Computed values

Sn2ScKO6 [Amm2], in the unit cell of KScTi2O6
functional: PBE
mean distance to the nearest neighbour: 2.046 Å
mean distance from the Sn site to its 4 nearest neighbours: 1.960 Å

RuZr [Pm-3m], in the unit cell of TiRu
functional: PBE
mean distance to the nearest neighbour: 2.669 Å
mean distance from the Zr site to its 8 nearest neighbours: 2.669 Å

Zn2CdO3 [Imm2], +3% (001) biaxial strain, out-of-plane dimension fixed
functional: PBEsol
mean distance to the nearest neighbour: 2.044 Å
shortest distance from Zn to its first shell of neighbours: 2.005 Å
longest distance from Zn to its first shell of neighbours: 2.029 Å

WSe2, sheet
functional: LDA
mean distance to the nearest neighbour: 2.507 Å
height between the outermost atoms: 3.330 Å
lattice constant a: 3.247 Å
mean distance from the Se site to its 3 nearest neighbours: 2.507 Å

SnNbTe4 [P-3m1], in the unit cell of VSnTe4
functional: PBE+D3(BJ)
mean distance to the nearest neighbour: 2.879 Å
mean distance from the Nb site to its 6 nearest neighbours: 2.826 Å

Co4Ir2MoW [Amm2], +1.2% shear, axes [001] and [100]
functional: PBEsol
mean distance to the nearest neighbour: 2.532 Å
shortest distance from Ir to its first shell of neighbours: 2.539 Å
longest distance from Ir to its first shell of neighbours: 2.711 Å

rhombohedral CsGeBr3 [R3m], +2% biaxial strain in the (0001) plane, other dimensions held
functional: PBE
mean distance to the nearest neighbour: 2.872 Å
shortest distance from Ge to its first shell of neighbours: 2.562 Å
longest distance from Ge to its first shell of neighbours: 2.562 Å

ZrW2TiSi4 [Pmm2], in the unit cell of TiW2TaSi4
functional: PBE
mean distance to the nearest neighbour: 2.556 Å
mean distance from the Zr site to its 12 nearest neighbours: 2.857 Å

InMo3Te3 [P6_3/m], +2% [11-20] uniaxial strain, lateral dimensions fixed
functional: PBE
mean distance to the nearest neighbour: 2.869 Å
shortest distance from Mo to its first shell of neighbours: 2.654 Å
longest distance from Mo to its first shell of neighbours: 2.891 Å

CrOBr, sheet
functional: PBEsol
mean distance to the nearest neighbour: 2.126 Å
height between the outermost atoms: 5.316 Å
lattice constant a: 3.254 Å
lattice constant b: 3.831 Å
mean distance from the Cr site to its 4 nearest neighbours: 1.999 Å

Rb2LiLuCl6 [R-3m], on the lattice of Cs2LiLuCl6
functional: r2SCAN
mean distance to the nearest neighbour: 2.765 Å
mean distance from the Rb site to its 12 nearest neighbours: 3.719 Å

OsMgSr2O6 [Fm-3m], +2.25% shear, axes [110] and [001]
functional: PBEsol
mean distance to the nearest neighbour: 2.094 Å
shortest distance from Mg to its first shell of neighbours: 2.015 Å
longest distance from Mg to its first shell of neighbours: 2.015 Å

NbTaNa2O6 [P4/mmm], -4.5% (001) biaxial strain, out-of-plane dimension fixed
functional: PBEsol
mean distance to the nearest neighbour: 2.056 Å
shortest distance from Na to its first shell of neighbours: 2.663 Å
longest distance from Na to its first shell of neighbours: 2.741 Å

Cs2SiS4 [C2/m], in the unit cell of Cs2SiSe4
functional: PBEsol
mean distance to the nearest neighbour: 2.515 Å
mean distance from the S site to its first shell of neighbours: 2.132 Å

CuLi4AsF3 [P6/mmm], +2.25% [0001] uniaxial strain, lateral dimensions fixed
functional: PBEsol
mean distance to the nearest neighbour: 2.002 Å
shortest distance from Li to its first shell of neighbours: 1.856 Å
longest distance from Li to its first shell of neighbours: 1.856 Å

In3YN4 [Cmmm], +1.5% (100) biaxial strain, out-of-plane dimension fixed
functional: PBE
mean distance to the nearest neighbour: 2.385 Å
shortest distance from N to its first shell of neighbours: 2.355 Å
longest distance from N to its first shell of neighbours: 2.446 Å

Al2Ga3InP6 [P3m1], in the unit cell of InGa3Al2As6
functional: r2SCAN
mean distance to the nearest neighbour: 2.459 Å
mean distance from the P site to its 4 nearest neighbours: 2.488 Å

Mo3Cr3Si2 [R32], +3% uniaxial strain along [0001], other dimensions held
functional: PBEsol
mean distance to the nearest neighbour: 2.427 Å
shortest distance from Cr to its first shell of neighbours: 2.366 Å
longest distance from Cr to its first shell of neighbours: 2.940 Å

4H-Ge, +2.25% shear, axes [1-100] and [0001]
functional: PBEsol
mean distance to the nearest neighbour: 2.456 Å
shortest distance from Ge to its first shell of neighbours: 2.454 Å
longest distance from Ge to its first shell of neighbours: 2.479 Å

Ge2SSe, sheet
functional: PBEsol
mean distance to the nearest neighbour: 2.418 Å
height between the outermost atoms: 2.538 Å
lattice constant a: 3.907 Å
mean distance from the Ge site to its first shell of neighbours: 2.648 Å

CuAuCsCl3 [Ama2], +1.6% [100] uniaxial strain, lateral dimensions fixed
functional: PBE
mean distance to the nearest neighbour: 2.550 Å
shortest distance from Cu to its first shell of neighbours: 2.261 Å
longest distance from Cu to its first shell of neighbours: 2.261 Å

RbGeBrI2 [Cm], +3.6% [001] uniaxial strain, lateral dimensions fixed
functional: PBEsol
mean distance to the nearest neighbour: 2.868 Å
shortest distance from Rb to its first shell of neighbours: 3.705 Å
longest distance from Rb to its first shell of neighbours: 4.182 Å

Al2Sr [Fd-3m], in the unit cell of BaAl2
functional: r2SCAN
mean distance to the nearest neighbour: 3.182 Å
mean distance from the Sr site to its 16 nearest neighbours: 3.568 Å

SnPt2Te6 [P-3m1], -2.4% uniaxial strain along [0001], other dimensions held
functional: PBE+D3(BJ)
mean distance to the nearest neighbour: 2.794 Å
shortest distance from Te to its first shell of neighbours: 2.698 Å
longest distance from Te to its first shell of neighbours: 3.284 Å

SrEu [Cmmm], +1.5% shear strain between [010] and [001]
functional: PBEsol
mean distance to the nearest neighbour: 3.876 Å
shortest distance from Sr to its first shell of neighbours: 3.876 Å
longest distance from Sr to its first shell of neighbours: 3.883 Å

Mg3Cd3S5Se [P3m1], on the lattice of Mg3Zn3S5Se
functional: r2SCAN
mean distance to the nearest neighbour: 2.391 Å
mean distance from the Cd site to its 4 nearest neighbours: 2.460 Å

HfC [Fm-3m], in the unit cell of NbC
functional: PBE
mean distance to the nearest neighbour: 2.241 Å
mean distance from the Hf site to its 6 nearest neighbours: 2.241 Å

Si2CGe [P3m1], +1.5% shear, axes [11-20] and [1-100]
functional: PBE
mean distance to the nearest neighbour: 2.056 Å
shortest distance from C to its first shell of neighbours: 1.903 Å
longest distance from C to its first shell of neighbours: 2.088 Å

ilmenite-type TaLiO3 [R-3], +1.8% shear, axes [11-20] and [0001]
functional: PBE
mean distance to the nearest neighbour: 1.963 Å
shortest distance from Li to its first shell of neighbours: 2.153 Å
longest distance from Li to its first shell of neighbours: 2.362 Å

SiGe [P63mc], on the lattice of SiSn
functional: PBEsol
mean distance to the nearest neighbour: 2.588 Å
mean distance from the Ge site to its 4 nearest neighbours: 2.594 Å

rock-salt LaN [Fm-3m], +3% biaxial strain in the (001) plane, other dimensions held
functional: PBEsol
mean distance to the nearest neighbour: 2.626 Å
shortest distance from La to its first shell of neighbours: 2.626 Å
longest distance from La to its first shell of neighbours: 2.704 Å

NbGaRb4F12 [P-3m1], in the unit cell of Rb4GaVF12
functional: PBEsol
mean distance to the nearest neighbour: 2.093 Å
mean distance from the Nb site to its 6 nearest neighbours: 1.904 Å